Simulation summary

[PBEsol on HSE06 bands + SOC] ZrRhSb in F-43m, No. 216, biaxial ε∥ = +0.5%, (110) plane: electron mobility averaged over all directions at 300 K = 30.49 cm² V⁻¹ s⁻¹, average electron mobility in the strained plane at 300 K = 30.96 cm² V⁻¹ s⁻¹, cross-plane electron mobility (normal to the strained plane, 300 K) = 29.54 cm² V⁻¹ s⁻¹, μh (300 K, directional average) = 175.2 cm² V⁻¹ s⁻¹, mean in-plane hole mobility at 300 K (plane of strain) = 134.8 cm² V⁻¹ s⁻¹, μp normal to the strained plane at 300 K = 255.8 cm² V⁻¹ s⁻¹
[PBEsol on HSE06 bands + SOC] WMoS3Se in P3m1, +1.2% uniaxial strain along [0001]: electron mobility averaged over all directions at 300 K = 222.5 cm² V⁻¹ s⁻¹, electron mobility along the stress direction at 300 K = 0.041 cm² V⁻¹ s⁻¹, average electron mobility perpendicular to the stress at 300 K = 333.8 cm² V⁻¹ s⁻¹, μh (300 K, directional average) = 271.9 cm² V⁻¹ s⁻¹, hole mobility along the stress direction at 300 K = 170.5 cm² V⁻¹ s⁻¹, mean transverse hole mobility μh (⊥ loading axis, T = 300 K) = 322.6 cm² V⁻¹ s⁻¹
[PBEsol on HSE06 bands + SOC] InBN2 in P-4m2, No. 115, +3% uniaxial deformation along [001]: electron mobility averaged over all directions at 300 K = 797.9 cm² V⁻¹ s⁻¹, electron mobility along the stress direction at 300 K = 777.0 cm² V⁻¹ s⁻¹, average electron mobility perpendicular to the stress at 300 K = 808.3 cm² V⁻¹ s⁻¹, μh (300 K, directional average) = 70.67 cm² V⁻¹ s⁻¹, hole mobility along the stress direction at 300 K = 66.39 cm² V⁻¹ s⁻¹, mean transverse hole mobility μh (⊥ loading axis, T = 300 K) = 72.82 cm² V⁻¹ s⁻¹
[PBEsol on HSE06 bands + SOC] indium(II) oxide in I4/mmm, No. 139, biaxial ε∥ = -1%, (001) plane: electron mobility averaged over all directions at 300 K = 721.8 cm² V⁻¹ s⁻¹, average electron mobility in the strained plane at 300 K = 490.7 cm² V⁻¹ s⁻¹, cross-plane electron mobility (normal to the strained plane, 300 K) = 1184 cm² V⁻¹ s⁻¹, μh (300 K, directional average) = 73.67 cm² V⁻¹ s⁻¹, mean in-plane hole mobility at 300 K (plane of strain) = 6.431 cm² V⁻¹ s⁻¹, μp normal to the strained plane at 300 K = 208.1 cm² V⁻¹ s⁻¹
[PBEsol on HSE06 bands + SOC] AgZn2BO4 in I-42m, No. 121: electron mobility averaged over all directions at 300 K = 158.6 cm² V⁻¹ s⁻¹, basal-plane electron mobility at 300 K = 168.0 cm² V⁻¹ s⁻¹, μe,∥c (300 K) = 139.8 cm² V⁻¹ s⁻¹
[PBEsol on HSE06 bands + SOC] boron monoselenide in R-3m, No. 166, at 1 gigapascals: electron mobility averaged over all directions at 300 K = 518.3 cm² V⁻¹ s⁻¹, basal-plane electron mobility at 300 K = 556.8 cm² V⁻¹ s⁻¹, μe,∥c (300 K) = 441.2 cm² V⁻¹ s⁻¹, in-plane (ab) hole mobility at 300 K = 277.6 cm² V⁻¹ s⁻¹
[PBEsol on HSE06 bands + SOC] ScAlN2 in P4/mmm, No. 123, biaxial ε∥ = -0.8%, (001) plane: electron mobility averaged over all directions at 300 K = 329.4 cm² V⁻¹ s⁻¹, average electron mobility in the strained plane at 300 K = 467.2 cm² V⁻¹ s⁻¹, cross-plane electron mobility (normal to the strained plane, 300 K) = 53.83 cm² V⁻¹ s⁻¹, μh (300 K, directional average) = 209.8 cm² V⁻¹ s⁻¹, mean in-plane hole mobility at 300 K (plane of strain) = 274.2 cm² V⁻¹ s⁻¹, μp normal to the strained plane at 300 K = 81.10 cm² V⁻¹ s⁻¹
[PBEsol on HSE06 bands + SOC] GaAlB2N4 in R3m, No. 160, biaxial ε∥ = -1%, (0001) plane: electron mobility averaged over all directions at 300 K = 248.5 cm² V⁻¹ s⁻¹, average electron mobility in the strained plane at 300 K = 214.3 cm² V⁻¹ s⁻¹, cross-plane electron mobility (normal to the strained plane, 300 K) = 316.9 cm² V⁻¹ s⁻¹, μh (300 K, directional average) = 30.77 cm² V⁻¹ s⁻¹, mean in-plane hole mobility at 300 K (plane of strain) = 45.29 cm² V⁻¹ s⁻¹, μp normal to the strained plane at 300 K = 1.730 cm² V⁻¹ s⁻¹